DFT results

CH3C(C)CCH2(a) → CH3C(C)CCH(a) + H(a) on the Ru(0001) facet / harmonic transition-state theory on RPBE//rev-vdW-DF2 / log₁₀ of the forward rate constant kf (s⁻¹) at 200 °C: 9.9 / log₁₀ of the forward rate constant kf (s⁻¹) at 300 °C: 10.5 / log₁₀ of the forward rate constant kf (s⁻¹) at 400 °C: 10.9 / common logarithm of the rate constant of the back reaction in s⁻¹ per site, at 300 °C and unit coverages: 7.0
CH3CH2CHCH2(a) → CH3CHCHCH2(a) + H(a) on the Mo(110) facet / harmonic transition-state theory on RPBE//rev-vdW-DF2 / log₁₀ of the forward rate constant kf (s⁻¹) at 200 °C: 10.3 / log₁₀ of the forward rate constant kf (s⁻¹) at 300 °C: 10.9 / log₁₀ of the forward rate constant kf (s⁻¹) at 400 °C: 11.4 / common logarithm of the rate constant of the back reaction in s⁻¹ per site, at 300 °C and unit coverages: 6.9 / log10 of the reactive sticking coefficient at 300 °C: -1.3